With r²SCAN+rVV10 and r²SCAN, we obtain for SrLaSbTe (R3m) a largest longitudinal component of the piezoelectric stress tensor in any direction of 0.13 C m⁻², a maximum longitudinal piezoelectric strain constant of 1.4 pC/N, a maximum shear piezoelectric coefficient d of 2.8 pC/N, a magnitude of the piezoelectric charge constant under hydrostatic pressure of 0.2 pC/N, a maximum longitudinal g coefficient of 9.0 mV m/N and a highest thickness coupling coefficient k_t² of 0.1 %.

With r²SCAN, we obtain for BaCu2F8 (C2) a largest longitudinal component of the piezoelectric stress tensor in any direction of 0.39 C m⁻², a maximum longitudinal piezoelectric strain constant of 12.6 pC/N, a maximum shear piezoelectric coefficient d of 17.0 pC/N, a magnitude of the piezoelectric charge constant under hydrostatic pressure of 8.9 pC/N, a maximum longitudinal g coefficient of 178 mV m/N and a highest thickness coupling coefficient k_t² of 5.2 %.

With r²SCAN+rVV10 and r²SCAN, we obtain for Ge₄SiS₆ (Cc, No. 9) a largest longitudinal component of the piezoelectric stress tensor in any direction of 0.55 C m⁻², a maximum longitudinal piezoelectric strain constant of 25.6 pC/N, a maximum shear piezoelectric coefficient d of 36.3 pC/N, a magnitude of the piezoelectric charge constant under hydrostatic pressure of 13.3 pC/N, a maximum longitudinal g coefficient of 185 mV m/N and a highest thickness coupling coefficient k_t² of 7.0 %.

With r²SCAN, we obtain for LaPdSbO₆ (P312, No. 149) a largest longitudinal component of the piezoelectric stress tensor in any direction of 0.42 C m⁻², a maximum longitudinal piezoelectric strain constant of 4.4 pC/N, a maximum shear piezoelectric coefficient d of 9.3 pC/N, a magnitude of the piezoelectric charge constant under hydrostatic pressure of 0.0 pC/N, a maximum longitudinal g coefficient of 31.3 mV m/N and a highest thickness coupling coefficient k_t² of 0.5 %.